{"formula": "Ca4MgTe5 (calcium magnesium telluride)", "sg": "R-3m", "case": "under 6 GPa pressure", "xc": "DFT (PBEsol)", "calculated smallest direct gap [eV]": 2.079}
{"formula": "Lu3Cu3SeS5", "sg": "P31m", "case": "+1.5% shear strain between [1-100] and [11-20]", "xc": "HSE06 hybrid DFT", "calculated smallest direct gap [eV]": 3.002, "reciprocal of the direction-averaged inverse hole effective mass [m0]": 0.759, "strain-induced change in total energy [meV atom⁻¹]": 0.633, "shearing stress [GPa]": 0.664}